According to r²SCAN on HSE06 geometries, a missing carbon atom adjacent to a boron-for-carbon substitution in 3C-SiC (F4̄3m) (3C polytype, charge 0, spin 1/2, about Cs symmetry, nucleus: C with 4 Si at 1.86 to 1.90 Å, 4.83 Å from the atom with the most spin, mean of 2 alike) (remark: in a test radical the isotropic part was over 25% off the all-electron value) has a ¹³C isotropic hyperfine parameter a_iso of 23.3 MHz and an anisotropic ¹³C HFC A_aniso (A∥ = A_iso + 2A_aniso) of 3.47 MHz.
At the r²SCAN on HSE06 geometries level, an aluminum-vacancy complex in diamond (C) (charge 0, spin 1/2, about Cs symmetry, nucleus: C with 3 C at 1.51 to 1.52 Å and 1 Al at 2.06 Å, 2.73 Å from the atom with the most spin, mean of 2 alike) (remark: in a test radical the isotropic part was over 25% off the all-electron value) shows a ¹³C isotropic hyperfine parameter a_iso of 41.1 MHz and an anisotropic ¹³C HFC A_aniso (A∥ = A_iso + 2A_aniso) of 12.7 MHz.